c-Si (Fd-3m) containing 1.5×10²¹ V atoms per cm³ on lattice sites (3.12 at.%), non-SOC calculation, ordered array of neutral impurities, host at its undoped r2SCAN lattice constants; TASK on r²SCAN geometries (remark: not checked against measurements; its carriers are neither clearly free nor bound; the valence band edge is ill-defined); mean energy of the majority-spin V d level in the valence band (above the valence band edge) -0.81 eV; bottom of the majority-spin V d level in the valence band (above the valence band edge) -2.05 eV; top of the majority-spin V d level in the valence band (above the valence band edge) -0.28 eV; filling of the majority-spin V d level in the valence band 100 %; share on V of the majority-spin V d level in the valence band 57 %
SiGe (F-43m) with V on 3.12% of the Ge sites (7.3×10²⁰ cm⁻³), ordered alloy, periodic array of neutral dopants, at the undoped r2SCAN lattice, no spin-orbit coupling; HSE06 on r²SCAN geometries (remark: not checked against measurements); mean energy of the majority-spin V d level in the valence band (above the valence band edge) -1.03 eV; bottom of the majority-spin V d level in the valence band (above the valence band edge) -1.03 eV; top of the majority-spin V d level in the valence band (above the valence band edge) -1.03 eV; filling of the majority-spin V d level in the valence band 100 %; share on V of the majority-spin V d level in the valence band 34 %